Simulation summary

* Li3MoO3F3 (R3), +1% biaxial strain in the (0001) plane: PET-MAD-S 1.6+D3(BJ) (machine-learned potential) elastic strain energy 0.956 meV atom⁻¹, mean in-plane stress (negative in compression) 1.473 GPa
* TiVCN (P4/nmm, tetragonal): BEEF-vdW calculated electronic band gap 0.0 eV
* Ga$_4$N$_2$PAs (I-42m, tetragonal): HISS calculated E$_g$ (direct) 0.354 eV
* Zn$_3$V$_2$Nb (C2/m, monoclinic): HSE06 (remark: without LO-TO splitting) top zone-centre optical mode 283 1/cm
* ordered Ba$_{0.5}$Ca$_{0.5}$S (R-3m, rhombohedral), (0001) plane strained biaxially by +1.6%, remaining dimensions unchanged: HSE06 calculated E$_g$ (direct) 3.599 eV, elastic strain energy 4.962 meV atom⁻¹, mean in-plane stress (negative in compression) 1.733 GPa
* CuLi$_3$Cl$_4$ (I-42m, tetragonal): mBEEF conduction-band effective mass 0.51 mₑ
* Hf$_3$Si$_2$ (P4/mbm, tetragonal), ε$_{biax}$ = -2% in the (110) plane: MACE-MPA-0 (machine-learned potential) (remark: without LO-TO splitting) top zone-centre optical mode 376 1/cm
* Zr$_2$HfN (C2, monoclinic), ε_[100] = +0.5%, uniaxial: PBEsol electronic density of states near the Fermi level (within about 0.2 eV) 0.599 states/eV per atom, elastic strain energy 0.239 meV atom⁻¹, σ$_{uniaxial}$ (tensile > 0) 0.863 GPa
* MgZnSe2 (Pmn21): r²SCAN ε(0) 8
* PbTe2 (I4/mcm): r2SCAN+SOC electronic density of states near the Fermi level (within about 0.4 eV) 0.153 states/eV per atom
* BiCa$_2$IO$_6$ (R3, rhombohedral): r²SCAN (remark: doubtful: two programs disagree under PBEsol) E$_f$ -1.8 eV atom⁻¹
* SrZnInAl2 (Imm2): HISS calculated electronic band gap 0.0 eV
* AlIn$_2$N$_3$ (P3m1, trigonal), at p = 15 GPa: PBEsol (remark: without LO-TO splitting) top zone-centre optical mode 816 1/cm
* CaMgZn2Ga (I-4m2): HSE03 calculated electronic band gap 0.0 eV
* cubic ceria, ε$_{biax}$ = -2.4% in the (001) plane: r²SCAN elastic strain energy 21.53 meV atom⁻¹, mean in-plane stress (negative in compression) -10.45 GPa
* half-Heusler PtHfGe (F-43m, cubic), ε$_{biax}$ = +1.6% in the (111) plane: PBEsol on HSE06 bands with spin–orbit coupling directionally averaged electron mobility at 300 K 60.45 cm2/V·s, average electron mobility in the strained plane at 300 K 64.78 cm2/V·s, out-of-plane electron mobility at 300 K under in-plane strain 51.77 cm2/V·s, direction-averaged hole drift mobility at 300 K 349.7 cm2/V·s, 300 K average hole mobility in the plane of the applied strain 220.6 cm2/V·s, out-of-plane hole mobility at 300 K (normal to the strain plane) 608.0 cm2/V·s